| Crystal | Space group | Case | Functional | Remark | Distance from the Zn atom to its nearest neighbour, P (charge 0) [Å] |
|---|---|---|---|---|---|
| zinc-blende GaP | F-43m | interstitial Zn | DD-RSH-CAM | the guest may have taken a host atom's site | 2.24 |